DFT results

Task: estimate the r2SCAN+rVV10 shifted to the HSE06 gap result for Rb2SbCl3F2 (P-1).
Answer: RI (long-wavelength limit) 1.79, electronic dielectric constant 3.21, n(589 nm) 1.84, long-wavelength birefringence 0.071, Δn(589 nm) 0.091 and reciprocal dispersive power 20

Q: What does r2SCAN+rVV10 shifted to the HSE06 gap give for Sr3SbP (P21/c)?
A: The RI (long-wavelength limit) is 2.86, the electronic dielectric constant is 8.19, the n(589 nm) is 3.86, the long-wavelength birefringence is 0.071, the Δn(589 nm) is 0.424 and the E_onset (direct absorption, α = 1/μm) is 1.55 eV.

Task: estimate the r2SCAN+U shifted to the HSE06 gap result for Li2Ni3(P2O7)2 (P21/c).
Answer: RI (long-wavelength limit) 1.67, electronic dielectric constant 2.80, n(589 nm) 1.69, long-wavelength birefringence 0.009, Δn(589 nm) 0.010 and reciprocal dispersive power 65

Q: What does r2SCAN shifted to the HSE06 gap give for Sr6PaO8 (Fm-3m)?
A: The RI (long-wavelength limit) is 2.01, the electronic dielectric constant is 4.04, the n(589 nm) is 1.80, the E_onset (direct absorption, α = 1/μm) is 1.15 eV, the calculated E_onset − E_g is 0.00 eV and the E_onset (direct absorption, α = 10/μm) is 5.73 eV.

Q: What does r2SCAN shifted to the HSE06 gap give for Mo2Cs3O7Br (P63/mmc)?
A: The RI (long-wavelength limit) is 1.82, the electronic dielectric constant is 3.33, the n(589 nm) is 1.86, the long-wavelength birefringence is 0.068, the Δn(589 nm) is 0.073 and the reciprocal dispersive power is 31.

Task: estimate the r2SCAN+rVV10 shifted to the HSE06 gap result for NpCs2Br5Cl (I4mm).
Answer: RI (long-wavelength limit) 1.80, electronic dielectric constant 3.25, n(589 nm) 1.84, long-wavelength birefringence 0.014, Δn(589 nm) 0.016 and reciprocal dispersive power 27

Task: estimate the r2SCAN+U shifted to the HSE06 gap result for PtNiO3 (R-3).
Answer: RI (long-wavelength limit) 2.53, electronic dielectric constant 6.40, n(589 nm) 2.66, long-wavelength birefringence 0.054, Δn(589 nm) 0.054 and reciprocal dispersive power 15

Q: What does r2SCAN+rVV10 shifted to the HSE06 gap give for ordered BaSe0.75S0.25 (Cmmm)?
A: The RI (long-wavelength limit) is 2.17, the electronic dielectric constant is 4.71, the n(589 nm) is 2.29, the long-wavelength birefringence is 0.001, the Δn(589 nm) is 0.001 and the reciprocal dispersive power is 11.

Task: estimate the r2SCAN shifted to the HSE06 gap result for Ta2Hg2F11 (C2/c).
Answer: RI (long-wavelength limit) 2.27, electronic dielectric constant 5.15, long-wavelength birefringence 1.478, Δn(589 nm) 0.699, E_onset (direct absorption, α = 1/μm) 1.48 eV and calculated E_onset − E_g 0.00 eV

Q: What does r2SCAN+rVV10 shifted to the HSE06 gap give for Cs3NaBe2Cl8 (P-3m1)?
A: The RI (long-wavelength limit) is 1.64, the electronic dielectric constant is 2.69, the n(589 nm) is 1.66, the long-wavelength birefringence is 0.009, the Δn(589 nm) is 0.009 and the reciprocal dispersive power is 54.

Task: estimate the r2SCAN shifted to the HSE06 gap result for IrRaF6 (R-3).
Answer: RI (long-wavelength limit) 1.67, electronic dielectric constant 2.79, n(589 nm) 1.74, long-wavelength birefringence 0.062, Δn(589 nm) 0.094 and E_onset (direct absorption, α = 1/μm) 2.24 eV

Q: What does r2SCAN+rVV10 shifted to the HSE06 gap give for C9H8Cl2O (P21/c)?
A: The RI (long-wavelength limit) is 1.77, the electronic dielectric constant is 3.14, the n(589 nm) is 1.83, the long-wavelength birefringence is 0.307, the Δn(589 nm) is 0.372 and the reciprocal dispersive power is 18.

Task: estimate the r2SCAN+rVV10 shifted to the HSE06 gap result for ordered Hg0.2Cd0.8Se (P3m1).
Answer: RI (long-wavelength limit) 2.63, electronic dielectric constant 6.93, n(589 nm) 2.71, long-wavelength birefringence 0.037, Δn(589 nm) 0.022 and E_onset (direct absorption, α = 1/μm) 0.98 eV

Q: What does r2SCAN+rVV10 shifted to the HSE06 gap give for NaMnBi (P4/nmm)?
A: The RI (long-wavelength limit) is 3.34, the electronic dielectric constant is 11.2, the n(589 nm) is 4.11, the long-wavelength birefringence is 0.204, the Δn(589 nm) is 0.295 and the E_onset (direct absorption, α = 1/μm) is 1.16 eV.

Q: What does r2SCAN shifted to the HSE06 gap give for Cu2(PO4)(OH) (P21/c)?
A: The RI (long-wavelength limit) is 1.78, the electronic dielectric constant is 3.18, the n(589 nm) is 1.83, the long-wavelength birefringence is 0.106, the Δn(589 nm) is 0.126 and the reciprocal dispersive power is 20.

Q: What does r2SCAN shifted to the HSE06 gap give for monoclinic sodium azide?
A: The RI (long-wavelength limit) is 1.73, the electronic dielectric constant is 2.98, the n(589 nm) is 1.76, the long-wavelength birefringence is 0.860, the Δn(589 nm) is 0.933 and the E_onset (direct absorption, α = 1/μm) is 6.02 eV.
When NaN3 (R-3m) is measured, the refractive index is 1.38 (in the basal plane), the electronic permittivity is 2.2 and the size of the birefringence is 0.36 (at 589 nm).

Task: estimate the r2SCAN shifted to the HSE06 gap result for Ac3NpO7 (Cmcm).
Answer: RI (long-wavelength limit) 1.96, electronic dielectric constant 3.83, n(589 nm) 1.99, long-wavelength birefringence 0.044, Δn(589 nm) 0.039 and reciprocal dispersive power 38

Q: What does r2SCAN+rVV10 shifted to the HSE06 gap give for LaAg2NaCl6 (R-3)?
A: The RI (long-wavelength limit) is 1.79, the electronic dielectric constant is 3.21, the n(589 nm) is 1.82, the long-wavelength birefringence is 0.039, the Δn(589 nm) is 0.043 and the reciprocal dispersive power is 36.

Task: estimate the r2SCAN shifted to the HSE06 gap result for RhSbSe (P213).
Answer: RI (long-wavelength limit) 4.23, electronic dielectric constant 17.9, n(589 nm) 6.12, E_onset (direct absorption, α = 1/μm) 1.53 eV, calculated E_onset − E_g 0.34 eV and E_onset (direct absorption, α = 10/μm) 1.59 eV

Q: What does r2SCAN shifted to the HSE06 gap give for ordered Mg0.5Cd0.5In2S4 (R3m)?
A: The RI (long-wavelength limit) is 2.48, the electronic dielectric constant is 6.17, the n(589 nm) is 2.69, the long-wavelength birefringence is 0.018, the Δn(589 nm) is 0.020 and the E_onset (direct absorption, α = 1/μm) is 1.97 eV.

Q: What does r2SCAN+rVV10 shifted to the HSE06 gap give for KAcZnS3 (P21/m)?
A: The RI (long-wavelength limit) is 2.07, the electronic dielectric constant is 4.30, the n(589 nm) is 2.15, the long-wavelength birefringence is 0.126, the Δn(589 nm) is 0.146 and the reciprocal dispersive power is 19.

Task: estimate the r2SCAN+rVV10 shifted to the HSE06 gap result for C3H5CuN4S (P21/c).
Answer: RI (long-wavelength limit) 1.88, electronic dielectric constant 3.54, n(589 nm) 1.94, long-wavelength birefringence 0.207, Δn(589 nm) 0.236 and reciprocal dispersive power 20

Q: What does r2SCAN+rVV10 shifted to the HSE06 gap give for C15H11N3O3 (Cc)?
A: The RI (long-wavelength limit) is 1.91, the electronic dielectric constant is 3.64, the n(589 nm) is 2.03, the long-wavelength birefringence is 0.572, the Δn(589 nm) is 0.776 and the E_onset (direct absorption, α = 1/μm) is 2.72 eV.

Task: estimate the r2SCAN+U shifted to the HSE06 gap result for Ti3Sm3O8Se2 (P21/m).
Answer: RI (long-wavelength limit) 2.34, electronic dielectric constant 5.47, n(589 nm) 2.50, long-wavelength birefringence 0.219, Δn(589 nm) 0.320 and E_onset (direct absorption, α = 1/μm) 2.19 eV

Q: What does r2SCAN+rVV10 shifted to the HSE06 gap give for C8H20NiO8 (P-1)?
A: The RI (long-wavelength limit) is 1.55, the electronic dielectric constant is 2.41, the n(589 nm) is 1.56, the long-wavelength birefringence is 0.101, the Δn(589 nm) is 0.105 and the reciprocal dispersive power is 78.

Q: What does r2SCAN shifted to the HSE06 gap give for Pu3ScK4O8 (R-3m)?
A: The RI (long-wavelength limit) is 2.15, the electronic dielectric constant is 4.62, the n(589 nm) is 2.68, the long-wavelength birefringence is 0.329, the Δn(589 nm) is 1.012 and the E_onset (direct absorption, α = 1/μm) is 1.89 eV.

Q: What does r2SCAN shifted to the HSE06 gap give for RuLa2Ba4SbO12 (C2/m)?
A: The RI (long-wavelength limit) is 2.07, the electronic dielectric constant is 4.29, the n(589 nm) is 2.14, the long-wavelength birefringence is 0.018, the Δn(589 nm) is 0.035 and the reciprocal dispersive power is 18.

Task: estimate the r2SCAN shifted to the HSE06 gap result for BaFe2OS2 (Pmmn).
Answer: RI (long-wavelength limit) 2.36, electronic dielectric constant 5.55, n(589 nm) 2.64, long-wavelength birefringence 0.274, Δn(589 nm) 0.595 and E_onset (direct absorption, α = 1/μm) 2.51 eV

Q: What does r2SCAN shifted to the HSE06 gap give for Li4TcO4 (P-1)?
A: The RI (long-wavelength limit) is 2.06, the electronic dielectric constant is 4.24, the n(589 nm) is 2.15, the long-wavelength birefringence is 0.356, the Δn(589 nm) is 0.455 and the reciprocal dispersive power is 15.

Q: What does r2SCAN+rVV10 shifted to the HSE06 gap give for C18H26CuN4O4 (P-1)?
A: The RI (long-wavelength limit) is 1.69, the electronic dielectric constant is 2.86, the n(589 nm) is 1.72, the long-wavelength birefringence is 0.251, the Δn(589 nm) is 0.284 and the reciprocal dispersive power is 30.

Task: estimate the r2SCAN+U shifted to the HSE06 gap result for Ac2NbVO6 (R-3).
Answer: RI (long-wavelength limit) 2.44, electronic dielectric constant 5.93, n(589 nm) 2.67, long-wavelength birefringence 0.010, Δn(589 nm) 0.153 and E_onset (direct absorption, α = 1/μm) 1.90 eV

Task: estimate the r2SCAN+U shifted to the HSE06 gap result for CrBaSbO6 (P312).
Answer: RI (long-wavelength limit) 2.09, electronic dielectric constant 4.35, n(589 nm) 2.22, long-wavelength birefringence 0.069, Δn(589 nm) 0.105 and E_onset (direct absorption, α = 1/μm) 2.59 eV